Computed values

formula & symmetry & system & method & remark & result & measured \\
\hline
KNaY₂Zr₂O₈ & P4̄2₁m, no. 113 & - & DFT (r2SCAN) & - & energy of formation -3.33 eV/atom & - \\
La₂TaRu₃ & R3̄m, no. 166 & - & r2SCAN+rVV10 & - & density 10.66 g/cm³; energy above competing phases 115 meV/atom; cohesive energy 6.36 eV/atom; states at Fermi level 1.04 per eV per atom & - \\
Sc₃In₂N₂ & R3̄m, no. 166 & - & DFT (r2SCAN) & - & density 5.68 g/cm³; energy above competing phases 81 meV/atom; cohesive energy 5.14 eV/atom; states at Fermi level 0.52 per eV per atom & - \\
Ba₅Nb₃O₁₃ & P6₃/m, no. 176 & - & DFT (r2SCAN) & - & largest atomic moment 0.92 μB; magnetisation 0.00 T; lead of parallel spins over the best other order -4 meV per magnetic atom & - \\
TaRu₃ & Pm3̄m, no. 221 & - & DFT (r2SCAN) & - & shear modulus 137 GPa; Young's modulus 358 GPa & - \\
CaSnSe₂ & Cmcm, no. 63 & - & hybrid DFT (HSE06) & - & calculated band gap 0.62 eV & - \\
ThMo6Se6S2 & R-3 & - & r2SCAN+rVV10 & - & density 7.47 g/cm³; energy above competing phases -13 meV/atom; cohesive energy 5.26 eV/atom & - \\
SmYGe₂ & Cmcm, no. 63 & - & DFT (r2SCAN) & 4f moments left out; the magnetic order is undecided & largest atomic moment 0.03 μB; magnetisation 0.02 T; size of the spin polarisation at Fermi level 11 % & - \\
As₂Te₂Se & R3̄m, no. 166 & - & G0W0 with spin-orbit coupling & - & calculated band gap 0.53 eV & As2Te2Se (amorphous): optical gap = 0.89 eV (optical absorption edge) \\
Os₃IrSi₄ & R3, no. 146 & - & DFT (r2SCAN) & - & bulk modulus 170 GPa & - \\
CaHf₃O₇ & R3̄m, no. 166 & - & DFT (r2SCAN) & - & shear modulus 80 GPa; Young's modulus 205 GPa & - \\
Mg₂₄Zn₄CrV₃O₃₂ & Fmmm, no. 69 & - & r2SCAN+U & - & net moment 0.00 μB/atom & - \\
Hg₂GeSiAs₄ & I4̄, no. 82 & - & r2SCAN+rVV10 & - & elongation of the equilibrium shape 1.02; flatness of the equilibrium shape 1; share of the equilibrium shape on its main form of face 23 %; mean surface energy of the equilibrium shape 0.67 J/m²; formation energy of a 5 nm particle 0.112 eV per atom; sphericity of the equilibrium shape 0.97 & - \\
MoSi & P4/nmm, no. 129 & - & DFT (r2SCAN) & - & root-mean-square Fermi velocity 5.23 10⁵ m/s; plasma frequency along a 4.00 eV; plasma frequency along b 4.00 eV; plasma frequency along c 3.46 eV & - \\
Sr₃Bi₂Se₆ & R3̄m, no. 166 & (0001) surface & r2SCAN+rVV10 & - & ionization energy 6.54 eV & - \\
Zr₆Pd₁₆Ge₇ & Fm3̄m, no. 225 & - & DFT (r2SCAN) & - & bulk modulus 173 GPa & - \\
AcSn₃ & R3̄m, no. 166 & (101̄4) surface & DFT (r2SCAN) & - & surface energy 0.53 J/m2 & - \\
Ga₂Al₂Ge₉SiO₂₆ & P1̄, no. 2 & - & G0W0@r2SCAN & - & calculated excess of the least direct gap over the band gap by G0W0, before the exciton 0.02 eV & - \\
Ag₂S & Cmcm, no. 63 & - & hybrid DFT (HSE06) & - & net moment 0.00 μB/atom & - \\
CrVO4-type InPO₄ & Cmcm, no. 63 & - & G0W0 with the Bethe-Salpeter equation (from r2SCAN) & estimated for the indirect exciton, with the direct one at 5.53 eV & calculated optical gap by G0W0 and the Bethe-Salpeter equation 5.23 eV & band gap = 3.8 eV \\
Ir₂Si₃ & P3̄m1, no. 164 & - & DFT (r2SCAN) & - & density 10.74 g/cm³; energy above competing phases 234 meV/atom; cohesive energy 6.10 eV/atom; states at Fermi level 0.18 per eV per atom & - \\
Gd₁₆Bi₂O₂₇ & C2/m, no. 12 & - & DFT (r2SCAN) & - & shear modulus 53 GPa; Young's modulus 141 GPa & - \\
Zn₂As₂O₇ & C2/c, no. 15 & - & DFT (r2SCAN) & - & density 4.84 g/cm³; energy above competing phases 0 meV/atom; cohesive energy 4.08 eV/atom & - \\
Y4O4TeF2 & R-3m & - & DFT (r2SCAN) & - & energy of formation -3.73 eV/atom & - \\